With PBEsol, we obtain for the band of the antisymmetric Si-N stretch of NH bonded to two Si (one mode per cell) at the reacting site before the step N-H* + Si(nPr)Cl3 → N-Si(nPr)Cl2* + HCl on β-Si3N4(0001) with 6.0 NH2 and 6.0 NH per nm² (1.5 nm² cell) a mean length of the stretching bonds of 1.718 Å.
Calculations on the band of the C-C stretch of CH3 bonded to C (mixed with the rock of CH3 bonded to C; antisymmetric N-C stretch of CH2 bonded to C and N; the 3rd highest in wavenumber of 3 such; one mode per cell) at the reacting site after the step O-H* + SiMe3(NEt2) → O-SiMe2(NEt2)* + CH4 on α-cristobalite SiO2(101) slab bearing 4.9 single silanols (≡Si-OH) per square nanometer of surface (1.6 nm² surface cell) with PBEsol (remark: the product may have lower forms) yield a mean length of the stretching bonds of 1.519 Å.
With rev-vdW-DF2, we obtain for the band of the symmetric Si-C stretch of CH3 bonded to Si (one mode per cell) at the reacting site after the step SiMe3(NMe2) → SiMe3* + NMe2* on bare Ge(100), with buckled dimers (p(2×2)) (1.3 nm² cell) (remark: the product may have lower forms) a mean length of the stretching bonds of 1.885 Å.
With PBEsol, we obtain for the band of the C-C stretch of CH2 bonded to C and Si (mixed with the C-C stretch of CH3 bonded to C; rock of CH3 bonded to C; the lower in wavenumber of 2 such; one mode per cell) at the reacting site after the step O-H* + Si(nPr)Cl3 → O-Si(nPr)Cl2* + HCl on hydroxylated monoclinic HfO2(-111) slab carrying 2.3 bridging and 2.3 terminal OH groups per square nanometer (1.3 nm² surface cell) (remark: the product may have lower forms) a mean length of the stretching bonds of 1.525 Å.
Calculations on the band of the antisymmetric Si-H stretch of SiH3 bonded to Si (4 modes per cell) at the reacting site after the step Si2H6(g) → SiH3* + SiH3* (at two neighbouring top atoms (bare Si and bare Si)) on otherwise H-covered Si(111) (1.2 nm² cell) with r²SCAN+rVV10 (remark: the product may have lower forms) yield a mean length of the stretching bonds of 1.485 Å and a Cartesian force constant between the bond's two atoms (along the bond) of 16.6 eV/Å².
With r²SCAN+rVV10, we obtain for the band of the Ga-O stretch of OH bonded to Ga (the lower in wavenumber of 2 such; one mode per cell) at the reacting site before the step O-H* + O-AlMe2* → (O)2AlMe* + CH4 (earlier: AlMe3 monomer binds at O-H and loses Me as CH4) on amorphous InGaZnO4 surface model (OH coverage = 6.9 nm⁻²) (1.2 nm² surface cell) (remark: one small patch, and a learned potential made the glass) a mean length of the stretching bonds of 1.825 Å.
Calculations on the band of the C-C stretch of CH3 bonded to C (the lower in wavenumber of 2 such; one mode per cell) at the reacting site after the step AlMe2(OiPr) → AlMe(OiPr)* + Me* on bare Ru(0001) (1.0 nm² cell) with r²SCAN+rVV10 (remark: the product may have lower forms) yield a mean length of the stretching bonds of 1.516 Å, a Cartesian force constant between the bond's two atoms (along the bond) of 18.3 eV/Å² and a share of the named motion in the band of 58 %.
Calculations on the band of the N-Hf stretch of Hf bonded to three Cl and N (mixed with the Ti-N stretch of N bonded to Hf and five Ti; one mode per cell) at the reacting site after the step HfCl4 → HfCl3* + Cl* on bare (100) facet of TiN (1.2 nm² surface cell) with r²SCAN+rVV10 (remark: the product may have lower forms) yield a mean length of the stretching bonds of 2.032 Å, a Cartesian force constant between the bond's two atoms (along the bond) of 12.9 eV/Å² and a share of the named motion in the band of 61 %.
Calculations on the band of the Al-C stretch of C bonded to Al and O (one mode per cell) at the reacting site after the step Ru(dmbd)(CO)3 → Ru(dmbd)(CO)2* + CO* (dmbd = 2,3-dimethylbutadiene) on clean Al(111) surface (1.1 nm² surface cell) with r²SCAN+rVV10 (remark: the product may have lower forms) yield a mean length of the stretching bonds of 1.994 Å and a Cartesian force constant between the bond's two atoms (along the bond) of 5.4 eV/Å².
Calculations on the band of the antisymmetric Hf-N stretch of N bonded to two C and Hf (mixed with the rock of CH3 bonded to N; symmetric N-C stretch of CH3 bonded to N; 2 modes per cell) at the reacting site after the step Si-H* + Hf(NMe2)4 → Si-Hf(NMe2)3* + HNMe2 on H/4H-SiC(0001) (1 ML, Si on-top sites) (1.0 nm² surface cell) with rev-vdW-DF2 (remark: the product may have lower forms) yield a mean length of the stretching bonds of 2.030 Å.
With rev-vdW-DF2, we obtain for the band of the symmetric C-H stretch of CH3 bonded to Si (3 modes per cell) at the reacting site before the step O-SiMe3* + TiCl4 → O-TiCl3* + SiMe3Cl (earlier: SiMe3(NMe2) binds at O-H and loses NMe2 as HNMe2) on hydroxylated alpha-Al2O3 (0001) carrying 15.3 × 10¹⁴ bridging OH/cm² (1.4 nm² surface cell) a mean length of the stretching bonds of 1.104 Å.
Calculations on the band of the C-H stretch of CH3 bonded to N (the 2nd highest in wavenumber of 3 such; one mode per cell) at the reacting site before the step NMe2* + H* → HNMe2 (earlier: HNMe2 dissociates at a bond to H) on clean Ir(111) surface (1.0 nm² surface cell) with r²SCAN+rVV10 yield a mean length of the stretching bonds of 1.103 Å and a Cartesian force constant between the bond's two atoms (along the bond) of 26.2 eV/Å².
Calculations on the band of the Si-C stretch of CH3 bonded to Si (one mode per cell) at the reacting site after the step SiHMe3 → SiMe3* + H* on clean Mo(110) surface (1.1 nm² surface cell) with rev-vdW-DF2 (remark: the product may have lower forms) yield a mean length of the stretching bonds of 1.904 Å.
Calculations on the band of the antisymmetric Mo-O stretch of O bonded to In and Mo (one mode per cell) at the reacting site after the step MoO2Cl2 → MoO2Cl* + Cl* on bare (110) facet of InP (1.5 nm² surface cell) with r²SCAN+rVV10 (remark: the product may have lower forms) yield a mean length of the stretching bonds of 1.722 Å and a Cartesian force constant between the bond's two atoms (along the bond) of 39.3 eV/Å².
Calculations on the band of the antisymmetric Mo-Cl stretch of Cl bonded to Mo and W (one mode per cell) at the reacting site after the step MoCl5 → MoCl4* + Cl* on bare W(110) (1.1 nm² cell) with PBEsol (remark: the product may have lower forms) yield a mean length of the stretching bonds of 2.413 Å.